the reaction CH3CHCHC* → CH2CHCHC* + H* on Al-terminated Ni2Al3(10-11) was studied in optB88-vdW//rev-vdW-DF2 (remark: the same calculation in rev-vdW-DF2 missed its lab check), where its activation barrier from the adsorbed reactant equals 1.05 eV.

the reaction Ru(hfac)2(CO)2* → Ru(CF3C(O)CC(CF3)O)(hfac)(CO)2* + H* on Ru(0001) precovered with 13.2 Al per nm² (1.59 nm² cell, hfac: hexafluoroacetylacetonate) was studied in r2SCAN+rVV10//rev-vdW-DF2 (remark: the same calculation in rev-vdW-DF2 missed its lab check on clean surfaces' barriers; the surface itself rearranges; an adsorbed state may be short-lived; the barrier may be too high, as the path starts above the reactants' lowest state; the layer rearranges into a higher form than its reference, and a lower one may exist; the search may have missed a lower arrangement of the layer), where its activation barrier from the adsorbed reactant equals 1.62 eV.

Within r2SCAN+rVV10//rev-vdW-DF2, splitting of Mo(C6H6)(CO)3* into Mo(C6H6)(CO)2* and CO* on the (110) face of molybdenum with preadsorbed hydrogen at 11.4 × 10¹⁴ cm⁻² (1.75 nm² cell) (remark: the same calculation in rev-vdW-DF2 missed its lab check on clean surfaces' barriers; the barrier may be too high, as the path starts above the reactants' lowest state; only an estimate, as no saddle converged) is found to have an activation barrier from the adsorbed reactant of 0.89 eV, an energy of the transition state relative to the gas-phase reactant of -4.20 eV and an energy of the transition state less that on the clean surface, both relative to the gas of 1.18 eV.

Within RPBE//rev-vdW-DF2, the reaction Cu(CH3N(CH3)CH2C(CH3)O)(dmap)* → Cu(dmap)* + CH3N(CH3)CH2C(CH3)O* on Al/Cu-terminated θ-CuAl2(101) (dmap: 1-dimethylamino-2-propoxide) (remark: a bond is so stretched that an adsorbate may be little more than its pieces) is found to have an activation barrier from the adsorbed reactant of 0.14 eV.

the reaction Ti(CH3)2Cp2* → Ti(CH2)(CH3)Cp2* + H* on Si-terminated C54-TiSi2(111) precovered with 3.9 N(CH3)2 per nm² (1.82 nm² cell) was studied in RPBE//rev-vdW-DF2 (remark: the barrier may be too high, as the path starts above the reactants' lowest state; the layer rearranges into a higher form than its reference, and a lower one may exist; the search may have missed a lower arrangement of the layer; only an estimate, as no saddle converged; the reactant is unbound in this method, so this means little), where its activation barrier from the adsorbed reactant equals 3.99 eV.

the MoSi2(110) surface step CH2CHCCH(a) → CHCHCCH(a) + H(a) (tetragonal phase, Mo/Si-terminated) was studied in RPBE//rev-vdW-DF2, where its activation barrier from the adsorbed reactant equals 0.68 eV and its energy of the transition state relative to the gas-phase reactant equals -1.47 eV.

Within r2SCAN+rVV10//rev-vdW-DF2, Ni(iPr-amd)2* → Ni(CH3CH(CH2)NC(CH3)NCH(CH3)CH3)(iPr-amd)* + H* on the mixed Al/Ni-terminated NiAl(110) surface bearing 4.9 C2H5 per nm² (1.64 nm² cell, iPr-amd: N,N'-diisopropylacetamidinate) (remark: the same calculation in rev-vdW-DF2 missed its lab check on clean surfaces' barriers; the barrier may be too high, as the path starts above the reactants' lowest state) is found to have an activation barrier from the adsorbed reactant of 2.12 eV and an energy of the transition state relative to the gas-phase reactant of 1.13 eV.

splitting of chemisorbed CH2NH2 into adsorbed CH2NH and a hydrogen adatom on Si-terminated Mo5Si3(110) was studied in RPBE//rev-vdW-DF2, where its activation barrier from the adsorbed reactant equals 1.17 eV.